formula; space group; theory; result
Ba3Ti2O6; I4/mmm; r2SCAN+U; "Ba 5d partial density of states at the Fermi level per eV per Ba atom 0.084; Ti 3d partial density of states at the Fermi level per eV per Ti atom 0.57; O 2p partial density of states at the Fermi level per eV per O atom 0.036"
P2 Te1 Y4; R3̄m, rhombohedral; r2SCAN+rVV10; "Y 4d partial density of states at the Fermi level per eV per Y atom 0.64; P 3p partial density of states at the Fermi level per eV per P atom 0.041; Te 5s partial density of states at the Fermi level per eV per Te atom 0.001; Te 5p partial density of states at the Fermi level per eV per Te atom 0.061"
cubic quadruple perovskite CaMn₇O₁₂; -; r2SCAN+U; "Ca 3d partial density of states at the Fermi level per eV per Ca atom 0.005; Mn 3d partial density of states at the Fermi level per eV per Mn atom 0.18; O 2p partial density of states at the Fermi level per eV per O atom 0.080"
niobium(II) sulfide; Cm, monoclinic; DFT (r2SCAN); "Nb 4d partial density of states at the Fermi level per eV per Nb atom 0.31; S 3p partial density of states at the Fermi level per eV per S atom 0.025"
nickel zinc germanide Ni₁₅Zn₄Ge; P4/mmm, tetragonal; DFT (r2SCAN); "Ni 3d partial density of states at the Fermi level per eV per Ni atom 0.66; Zn 3d partial density of states at the Fermi level per eV per Zn atom 0.021; Ge 4s partial density of states at the Fermi level per eV per Ge atom 0.088; Ge 4p partial density of states at the Fermi level per eV per Ge atom 0.20"
MgGa2Sn2; P4/mbm; DFT (r2SCAN); "Ga 4s partial density of states at the Fermi level per eV per Ga atom 0.086; Ga 4p partial density of states at the Fermi level per eV per Ga atom 0.32; Sn 5s partial density of states at the Fermi level per eV per Sn atom 0.082; Sn 5p partial density of states at the Fermi level per eV per Sn atom 0.41"
Ca₂ZnAl₇ intermetallic; P4̄m2, tetragonal; DFT (r2SCAN); "Ca 3d partial density of states at the Fermi level per eV per Ca atom 0.19; Zn 3d partial density of states at the Fermi level per eV per Zn atom 0.009; Al 3p partial density of states at the Fermi level per eV per Al atom 0.18"
LaAu₃Ga₂ intermetallic; C2/m, monoclinic; DFT (r2SCAN); "La 5d partial density of states at the Fermi level per eV per La atom 0.90; La 4f partial density of states at the Fermi level per eV per La atom 0.098; Au 5d partial density of states at the Fermi level per eV per Au atom 0.12; Ga 4s partial density of states at the Fermi level per eV per Ga atom 0.054; Ga 4p partial density of states at the Fermi level per eV per Ga atom 0.56"
Y₄RuBi intermetallic; C2/c, monoclinic; DFT (r2SCAN); "Y 4d partial density of states at the Fermi level per eV per Y atom 0.84; Ru 4d partial density of states at the Fermi level per eV per Ru atom 0.16; Bi 6s partial density of states at the Fermi level per eV per Bi atom 0.017; Bi 6p partial density of states at the Fermi level per eV per Bi atom 0.20"
platinum tin silicide Pt₅SnSi; P4/mmm, tetragonal; DFT (r2SCAN); "Pt 5d partial density of states at the Fermi level per eV per Pt atom 0.14; Sn 5s partial density of states at the Fermi level per eV per Sn atom 0.034; Sn 5p partial density of states at the Fermi level per eV per Sn atom 0.13; Si 3p partial density of states at the Fermi level per eV per Si atom 0.036"
ordered PtGa₀.₅Al₁.₅; Pmc2₁, orthorhombic; DFT (r2SCAN); "Pt 5d partial density of states at the Fermi level per eV per Pt atom 0.20; Ga 4s partial density of states at the Fermi level per eV per Ga atom 0.092; Ga 4p partial density of states at the Fermi level per eV per Ga atom 0.21; Al 3p partial density of states at the Fermi level per eV per Al atom 0.22"
RhPt intermetallic; C2/m, monoclinic; DFT (r2SCAN); "Rh 4d partial density of states at the Fermi level per eV per Rh atom 1.94; Pt 5d partial density of states at the Fermi level per eV per Pt atom 1.23"
scandium zirconium nitride Sc₃Zr₂N₄; C2/m, monoclinic; DFT (r2SCAN); "Sc 3d partial density of states at the Fermi level per eV per Sc atom 0.30; Zr 4d partial density of states at the Fermi level per eV per Zr atom 0.66; N 2p partial density of states at the Fermi level per eV per N atom 0.057"
LaPtAgSn2; P4/nmm; DFT (r2SCAN); "La 5d partial density of states at the Fermi level per eV per La atom 0.50; La 4f partial density of states at the Fermi level per eV per La atom 0.11; Pt 5d partial density of states at the Fermi level per eV per Pt atom 0.19; Ag 4d partial density of states at the Fermi level per eV per Ag atom 0.056; Sn 5s partial density of states at the Fermi level per eV per Sn atom 0.043; Sn 5p partial density of states at the Fermi level per eV per Sn atom 0.33"
Nb₂MoCu intermetallic; P4/mmm, tetragonal; DFT (r2SCAN); "Nb 4d partial density of states at the Fermi level per eV per Nb atom 1.14; Mo 4d partial density of states at the Fermi level per eV per Mo atom 0.49; Cu 3d partial density of states at the Fermi level per eV per Cu atom 0.26"
BaMgPtGa₂ intermetallic; Imm2, orthorhombic; DFT (r2SCAN); "Ba 5d partial density of states at the Fermi level per eV per Ba atom 0.47; Pt 5d partial density of states at the Fermi level per eV per Pt atom 0.25; Ga 4s partial density of states at the Fermi level per eV per Ga atom 0.052; Ga 4p partial density of states at the Fermi level per eV per Ga atom 0.49"
Y3Ni2Sn4; C2/m; DFT (r2SCAN); "Y 4d partial density of states at the Fermi level per eV per Y atom 0.51; Ni 3d partial density of states at the Fermi level per eV per Ni atom 0.54; Sn 5s partial density of states at the Fermi level per eV per Sn atom 0.014; Sn 5p partial density of states at the Fermi level per eV per Sn atom 0.30"
Sr₂MgRh₄Bi₃ intermetallic; P4̄m2, tetragonal; DFT (r2SCAN); "Sr 4d partial density of states at the Fermi level per eV per Sr atom 0.45; Rh 4d partial density of states at the Fermi level per eV per Rh atom 0.70; Bi 6s partial density of states at the Fermi level per eV per Bi atom 0.026; Bi 6p partial density of states at the Fermi level per eV per Bi atom 0.57"
SrRuZnGa₂ intermetallic; P4/mmm, tetragonal; DFT (r2SCAN); "Sr 4d partial density of states at the Fermi level per eV per Sr atom 0.60; Ru 4d partial density of states at the Fermi level per eV per Ru atom 0.32; Zn 3d partial density of states at the Fermi level per eV per Zn atom 0.007; Ga 4s partial density of states at the Fermi level per eV per Ga atom 0.010; Ga 4p partial density of states at the Fermi level per eV per Ga atom 0.21"
L12 TiPt3; Pm-3m; DFT (r2SCAN); "Ti 3d partial density of states at the Fermi level per eV per Ti atom 0.48; Pt 5d partial density of states at the Fermi level per eV per Pt atom 0.15"
Li₂ZnSn₂ intermetallic; I4₁/amd, tetragonal; DFT (r2SCAN); "Zn 3d partial density of states at the Fermi level per eV per Zn atom 0.003; Sn 5s partial density of states at the Fermi level per eV per Sn atom 0.036; Sn 5p partial density of states at the Fermi level per eV per Sn atom 0.14"
ZrPtAl intermetallic; Pnma, orthorhombic; DFT (r2SCAN); "Zr 4d partial density of states at the Fermi level per eV per Zr atom 0.81; Pt 5d partial density of states at the Fermi level per eV per Pt atom 0.19; Al 3p partial density of states at the Fermi level per eV per Al atom 0.32"
BaCa₆Mg₆ intermetallic; Immm, orthorhombic; DFT (r2SCAN); "Ba 5d partial density of states at the Fermi level per eV per Ba atom 1.35; Ca 3d partial density of states at the Fermi level per eV per Ca atom 0.84"
MnPt₈Cu₂ intermetallic; C2/m, monoclinic; DFT (r2SCAN); "Mn 3d partial density of states at the Fermi level per eV per Mn atom 0.23; Pt 5d partial density of states at the Fermi level per eV per Pt atom 0.90; Cu 3d partial density of states at the Fermi level per eV per Cu atom 0.29"